GGA-PBEsol gives Fe5PtPdNi3 [P4mm] an elastic constant C13 of 166.1 GPa, an elastic constant C33 of 309.6 GPa, an elastic constant C44 of 132.5 GPa, a largest spin moment on one atom of 2.790 μB, a Poisson's ratio (Hill average) of 0.293 and a longitudinal speed of sound in a polycrystal of 5.766 km/s.
MACE-MPA-0 (machine-learned potential) gives SrMgIrO6 [P312] a formation energy of -1.68 eV/atom.
HISS gives the MgY2F8(001) surface [C2/m] (slab thickness = 4.3 Å) a computed smallest direct gap of 10.51 eV.
r2SCAN+D3(BJ)-ATM gives a 2D sheet of OsO2Cl2 [I4/mmm] (1L) a work function of 7.03 eV.
OFR2 gives Bi_Si in AlB2-type YSi2 (on 1 of 16 sublattice sites) (remark: doubtful) a substitution energy of 1.79 eV.
LDA+SOC gives CsRbMgCrH6 [P3m1] a largest spin moment on one atom of 1.942 μB and a largest orbital moment on one atom, in size of 0.024 μB.
HSE gives the Mg2FeGa3(10-10) surface [P63/mmc] (slab thickness = 13.5 Å) (remark: doubtful) a spin polarisation near the Fermi level of -0.31 %.
PET-MAD-S 1.6 (machine-learned potential) predicts that the Cu3Sn(100) surface [I4/mmm] (slab thickness = 3.8 Å) has a surface energy of 1.11 J/m2.
r²SCAN predicts that Os_Ru in Ta2Ru [P-3m1] (on 1 of 12 sublattice sites) has a lattice constant a of 4.526 Å, a lattice constant c of 5.519 Å, a mean distance from the doped site to its 8 nearest neighbours of 2.766 Å and a change in volume per atom of 0.065 %.
OFR2 gives MnCoFe2Pt4Pd2Ni2 [Pm] a density of states within about 0.4 eV of the Fermi level of 0.918 states/eV per atom, a spin polarisation near the Fermi level of -32.44 % and a largest spin moment on one atom of 3.460 μB.
HSE gives N_C in Mn2ZnC [R-3m] (on 1 of 7 sublattice sites) (remark: doubtful) a net spin moment of the cell of 43.8 μB.
PET-OMAD-S (machine-learned potential) gives Li_Ga in Ca2Pt2Ga [P-1] (on 1 of 6 sublattice sites) a substitution energy of 0.93 eV.
DFT-LDA predicts that Ga substituting for Cd (next to 3 S and 1 Se) in Cd6S4SeTe [P1] (1 in 24) has a computed gap between filled and empty levels of 0.000 eV.
r²SCAN predicts that Mg_Sb in BiSbAs2 [R3m] (on 1 of 7 sublattice sites) (remark: doubtful: it includes the strain energy of another functional's geometry) has a substitution energy of -0.77 eV.
r²SCAN predicts that neutral V_Sc in LaSc2Ga2 [I4/mmm] (25 atoms per supercell) has a mean outward shift of the defect site's first shell of neighbours of -0.056 Å and a largest shift of a host atom of 0.259 Å.
optPBE-vdW gives neutral La_Fe in C15 LaFe2 (24 atoms per supercell) a density of states within about 0.4 eV of the Fermi level of 1.188 states/eV per atom, a spin polarisation near the Fermi level of -38.93 %, a net spin moment of the cell of 25.31 μB and a largest spin moment on one atom of 2.079 μB.
MACE-MPA-0 (machine-learned potential) predicts that ordered In0.5Al0.5As0.25Sb0.75 [P3m1] has a volume of 31.3 Å³/atom.
GGA-PBEsol gives Pt substituting for Ti (12-fold site) in Ti5Se4 [I4/m] (1 in 15) a substitution energy of 0.27 eV.
PBEsol+U gives ZrVO4 [P2/c] a largest spin moment on one atom of 0.990 μB.
GGA-PBEsol gives Ga4BP5 [R3m] a formation energy of -0.26 eV/atom.
HSEsol predicts that ScOBr [Pmmn] (remark: doubtful) has an electron effective mass of 1.51 m_e.
HSE predicts that the (11-20) surface of Sc2BiSe [R3m] (7.8 Å film) has an electron affinity of 3.68 eV.
r²SCAN predicts that the Hf2TiSiC4(11-20) surface [P3m1] (slab thickness = 6.8 Å) has an electron affinity of 2.68 eV.
HSE gives the ordered Mg0.5Hg0.5O(001) surface [C2/c] (slab thickness = 10.7 Å) a computed smallest direct gap of 3.859 eV.